| crystal | space group | functional | remark | electron effective mass [m_0] |
|---|---|---|---|---|
| ordered ZrRhSb0.75As0.25 | P-43m | r2SCAN | doubtful: two programs disagree under PBEsol | 2.00 |
| O6PbRaTe | P312 | PBEsol | - | 0.39 |